Calculated properties

r2SCAN meta-GGA gives neutral $\mathrm{V_{Mg}}$ in Mg$_{2}$Au$_{9}$Zn (#123) (calculated in a cell of 24 atoms) a mean outward displacement of first-shell atoms from the defect site of -0.031 angstrom and a maximum atomic displacement in the host lattice of 0.075 angstrom.

HSE03 gives BaHg$_{2}$ (#74) an electronic density of states near the Fermi level (within about 0.4 eV) of 0.668 states/eV per atom.

GGA-PBEsol predicts that HfZr$_{3}$S$_{6}$ (#12) has a formation energy from the elements of -1.7 eV atom⁻¹.

r2SCAN meta-GGA gives the (110) face of HgTl (#221) (slab thickness = 8.0 Å) a surface formation energy of 0.3 J m⁻².

DFT-LDA predicts that the (100) face of hafnium monosulfide (HfS) (#109) (slab thickness = 11.8 Å) has an EA of 4.1 eV.

rMS-RPBEl predicts that YScGe$_{2}$ (#26) has an electronic density of states near the Fermi level (within about 0.2 eV) of 0.465 states/eV per atom.

LDA+U gives the (001) surface of Al2V2O7 (C2/c) (4.8 Å film) (remark: doubtful: it includes the strain energy of another functional's geometry) a surface formation energy of 1.6 J m⁻².

vdW-DF-cx predicts that the (001) surface of Ti5VIr6 (Immm) (18.2 Å film) has a vacuum work function of 4.0 eV.

r2SCAN+SOC gives As substituting for Si in Ag3SiTe4 (I-42m) (1 in 5) (remark: doubtful: it includes the strain energy of another functional's geometry) an energy of substitution of 0.6 eV.

r2SCAN meta-GGA predicts that $\mathrm{La_{Ba}}$ in Ba$_{2}$MgGa$_{7}$ (#115) (with 10% lanthanum) has a cell parameter a of 4.525 angstrom, a lattice constant c of 11.11 angstrom, a ⟨d⟩ from the doped site to its 16 NNs of 3.479 angstrom and an atomic volume change ΔΩ/Ω$_{0}$ of -0.944 %.

r2SCAN+D4 predicts that K$_{2}$Hg$_{2}$SO$_{3}$Cl$_{4}$ (#11) has a formation energy from the elements of -1.5 eV atom⁻¹.

HSE06 hybrid DFT gives $\mathrm{Zr_{Sc}}$ (site 2 of 5) in scandium(III) telluride (Sc$_{2}$Te$_{3}$) (#2) (1 out of 16) (remark: doubtful: it includes the strain energy of another functional's geometry) an energy of substitution of 1.3 eV.

r2SCAN meta-GGA predicts that neutral $\mathrm{V_{F}}$ in Rb$_{2}$OsF$_{6}$ (#225) (calculated in a cell of 36 atoms) has a mean outward displacement of first-shell atoms from the defect site of -0.213 angstrom and a maximum atomic displacement in the host lattice of 0.213 angstrom.

GGA-PBEsol predicts that CoFeNiO$_{4}$ (#74) (remark: doubtful) has an electronic density of states near the Fermi level (within about 0.4 eV) of 0.385 states/eV per atom, a spin polarization near the Fermi level of -40.48 % and a largest local spin magnetic moment μ$_{spin}$ of 3.256 Bohr magnetons.

GAM predicts that neutral $\mathrm{Sb_{i}}$ in In$_{5}$GaP$_{4}$Sb$_{2}$ (#8) (supercell size: 36 atoms, reference: pure elements) (remark: doubtful: it includes the strain energy of another functional's geometry) has a defect formation energy of 3.0 eV.

HSE06 hybrid DFT gives a neutral Al vacancy in Ti3AlC (Cmcm) (30-atom cell) an electronic density of states near the Fermi level (within about 0.4 eV) of 0.498 states/eV per atom.